orthorhombic Cd3Be2O5 (Pca2_1, orthorhombic)
functional: DFT (r2SCAN)
crystallographic density D_x: 6.81 g/cm³
formation energy with respect to competing phases: 39 meV per atom
cohesive energy: 4.41 eV per atom
density of states at the Fermi level: 0.01 per eV per atom

Au2CSe (Pc)
functional: r2SCAN+rVV10
crystallographic density D_x: 11.31 g/cm³
formation energy with respect to competing phases: 61 meV per atom
cohesive energy: 4.49 eV per atom
density of states at the Fermi level: 0.20 per eV per atom

monoclinic BeSiAsP (Cc, monoclinic)
functional: DFT (r2SCAN)
crystallographic density D_x: 3.34 g/cm³
formation energy with respect to competing phases: 4 meV per atom
cohesive energy: 4.05 eV per atom

tetragonal Ba2Cu2Se3 (P42_12, tetragonal)
functional: DFT (r2SCAN)
crystallographic density D_x: 5.01 g/cm³
formation energy with respect to competing phases: 40 meV per atom
density of states at the Fermi level: 0.03 per eV per atom

TiTa3C (P4/nmm)
functional: DFT (r2SCAN)
crystallographic density D_x: 13.19 g/cm³
formation energy with respect to competing phases: 125 meV per atom
cohesive energy: 7.55 eV per atom
density of states at the Fermi level: 0.98 per eV per atom

monoclinic BeBH4 (C2/m, monoclinic)
functional: DFT (r2SCAN)
crystallographic density D_x: 0.68 g/cm³
formation energy with respect to competing phases: 78 meV per atom
cohesive energy: 3.27 eV per atom

AsTeCl (F-43m)
functional: r2SCAN+rVV10
crystallographic density D_x: 4.72 g/cm³
cohesive energy: 2.63 eV per atom

BaSc2Sn3 (I4/mmm)
functional: DFT (r2SCAN)
crystallographic density D_x: 5.29 g/cm³
formation energy with respect to competing phases: 232 meV per atom
cohesive energy: 3.83 eV per atom
density of states at the Fermi level: 0.64 per eV per atom

tetragonal Nb2SiO (P4/mmm, tetragonal)
functional: DFT (r2SCAN)
crystallographic density D_x: 6.48 g/cm³
formation energy with respect to competing phases: 335 meV per atom
cohesive energy: 6.29 eV per atom
density of states at the Fermi level: 0.55 per eV per atom

trigonal Li2Zn3P2H2 (P3m1, trigonal)
functional: DFT (r2SCAN)
crystallographic density D_x: 2.93 g/cm³
formation energy with respect to competing phases: 37 meV per atom
density of states at the Fermi level: 0.05 per eV per atom

monoclinic TiIrF5 (C2/m, monoclinic)
functional: r2SCAN+U+rVV10
crystallographic density D_x: 5.69 g/cm³
formation energy with respect to competing phases: 94 meV per atom

orthorhombic AgCuPtS2 (Cmc2_1, orthorhombic)
functional: r2SCAN+rVV10
crystallographic density D_x: 7.80 g/cm³
cohesive energy: 4.12 eV per atom

tetragonal SrMoAs2 (I-42d, tetragonal)
functional: r2SCAN+rVV10
crystallographic density D_x: 5.21 g/cm³
formation energy with respect to competing phases: 431 meV per atom
cohesive energy: 3.90 eV per atom
density of states at the Fermi level: 0.34 per eV per atom

monoclinic VCr2CoAs3 (C2/m, monoclinic)
functional: r2SCAN+rVV10
crystallographic density D_x: 6.84 g/cm³
formation energy with respect to competing phases: 97 meV per atom
cohesive energy: 4.14 eV per atom
density of states at the Fermi level: 0.55 per eV per atom

monoclinic Cu2TiO4 (C2/m, monoclinic)
functional: r2SCAN+U
crystallographic density D_x: 5.18 g/cm³

tetragonal Rh3V2O10 (P4_2/mnm, tetragonal)
functional: r2SCAN+rVV10
crystallographic density D_x: 6.29 g/cm³
cohesive energy: 5.41 eV per atom
density of states at the Fermi level: 0.371 per eV per atom

monoclinic MgTaO (Cm, monoclinic)
functional: DFT (r2SCAN)
crystallographic density D_x: 9.94 g/cm³
formation energy with respect to competing phases: 49 meV per atom
cohesive energy: 6.11 eV per atom
density of states at the Fermi level: 0.37 per eV per atom

tetragonal W4CrFePtCu (P4/nmm, tetragonal)
functional: DFT (r2SCAN)
crystallographic density D_x: 15.68 g/cm³
formation energy with respect to competing phases: 128 meV per atom
cohesive energy: 6.19 eV per atom
density of states at the Fermi level: 0.52 per eV per atom

TaPd2Se4 (Pbam)
functional: r2SCAN+rVV10
crystallographic density D_x: 8.23 g/cm³
formation energy with respect to competing phases: 91 meV per atom
cohesive energy: 4.57 eV per atom
density of states at the Fermi level: 0.43 per eV per atom

tetragonal MnTa3Nb8V4S8 (P4mm, tetragonal)
functional: r2SCAN+rVV10
crystallographic density D_x: 7.65 g/cm³
cohesive energy: 6.04 eV per atom
density of states at the Fermi level: 0.502 per eV per atom

BeTe (F-43m)
functional: DFT (r2SCAN)
crystallographic density D_x: 5.01 g/cm³
formation energy with respect to competing phases: -465 meV per atom
cohesive energy: 3.50 eV per atom
observed: density = 5.09 g/cm³ (zincblende, calculated (X-ray) density), cohesive energy = 661 kJ/mol (heats of formation)

monoclinic Mn2Au3Sb3 (C2/m, monoclinic)
functional: r2SCAN+rVV10
crystallographic density D_x: 10.33 g/cm³
formation energy with respect to competing phases: 77 meV per atom
cohesive energy: 3.47 eV per atom
density of states at the Fermi level: 0.32 per eV per atom

monoclinic Hf6Ge (P2_1/c, monoclinic)
functional: DFT (r2SCAN)
crystallographic density D_x: 12.84 g/cm³
formation energy with respect to competing phases: 62 meV per atom
cohesive energy: 6.25 eV per atom
density of states at the Fermi level: 0.66 per eV per atom

Te2Se2O3 (P1)
functional: r2SCAN+rVV10
crystallographic density D_x: 5.47 g/cm³
formation energy with respect to competing phases: 43 meV per atom
cohesive energy: 3.39 eV per atom